DFT results

Mg1 O6 Pt1 Sr2 [Fm-3m]; r2SCAN; field gradient Vzz (Sr): 0.05 ×10²¹ V/m²; field gradient's asymmetry (Sr): 0.00; quadrupole coupling size (Sr): 0.366 MHz; highest NQR line (Sr): 0.061 MHz; field gradient Vzz (Mg): -0.02 ×10²¹ V/m²; field gradient Vzz (O): 9.87 ×10²¹ V/m²